Simulation summary

According to r²SCAN, samarium sesquioxide [R-3] has a density of 6.84 g/cm3 and an E_hull (compound itself excluded from the hull) of 113 meV per atom. In experiments on Sm2O3 (phase not stated), the density is 7.43 g/cm³ (288 K, pycnometry).
At the G0W0 with spin-orbit coupling level, ordered Mg0.5Hg0.5O [P6_3/mmc] shows a computed E_g of 3.5 eV.
At the HSE level, LaAuSeS [Pbcm] shows a computed minimum direct energy gap of 1.94 eV.
At the r²SCAN level, HfNF [I4/mmm] shows a density of 7.70 g/cm3 and a cohesive energy per atom of 6.77 eV/atom.